We ran r2SCAN+rVV10 on a free-standing (001) film of 6 cation layers cut from polar orthorhombic (Pca21) Hf0.5Zr0.5O2 (polar axis c, Hf and Zr in alternate planes, 1×2 cell, with 2 × (OH⁻ added on the positive face and H⁺ added on the negative face), doped with 2 Lu for Hf and 1 O vacancy per 53 Å² cell, dopants in the outermost cation layer at the polarization's negative face) (remark: this method missed its lab check; includes a rearrangement of a face with the dopants in the middle) and found that its segregation energy from the film's middle (negative if favorable) is -0.258 eV per Lu.